Simulation summary

a mean-field microkinetic model on rev-vdW-DF2 (worse than guessing on published processes) run on thermal ALD cycle Ru(Me-amd)2(CO)2 / purge / Si2H6 / purge for Ru on Ru(0001), doses: 10 Pa for 2 s then 100 Pa for 10 s, with 5 s purges, Me-amd: N,N'-dimethylacetamidinate (remark: this model missed its lab check; the model has no sink for the precursor's carbon, so any that stays limits growth; no growth of Ru, with solid Si3N4 favoured; that may be false, as this functional puts deposition too far uphill) finished: net growth per cycle (GPC) of Ru at 100 °C = 0.00 atoms/nm²